Simulation summary

- Na₅BiF₈ [C2/m]: DFT (r2SCAN) computed Eg^dir 5.485 eV
- Nb₂Re₃ [C2/m]: RPA@r²SCAN E_f -0.08 eV atom⁻¹
- ordered Mg₀.₇₅Cd₀.₂₅O [P3m1]: DFT (r2SCAN) computed Eg^dir 1.619 eV
- Ti3C2Ge [P63/mmc], +1.6% biaxial strain in the (0001) plane, other dimensions held: r²SCAN+SOC N(E) within ~0.4 eV of EF 0.323 states/eV per atom, energy difference ΔE with respect to the unstrained lattice 8.915 meV atom⁻¹, mean in-plane stress σ∥ (positive = tensile) 7.068 GPa